Computed values

[DFT-r2SCAN] lead zirconium titanium oxide Pb3ZrTi2O9 in Pmm2, (100)-plane biaxial strain: -1%: orientationally averaged effective hole mass (harmonic average) = 0.525 m0, E_strain = 1.800 meV atom⁻¹, ⟨σ_∥⟩ (tension positive) = -1.908 GPa
[HSE06@PBE] yttrium gallium aluminum nitride YGaAlN3 in P2_1: calculated band gap = 3.78 eV
[PET-OMAD-S (machine-learned potential)] PbSbAsO6 in P312: mean atomic volume = 13.9 A^3/atom
[DFT-PBEsol] potassium hexabromoosmate(IV) in Fm-3m: a-axis length = 10.21 Å, crystal density = 4.672 g/cm3, nearest-neighbor distance averaged over all atoms = 2.725 Å; vs lab value: a = 10.32 Å (K2PtCl6 type (J1_1))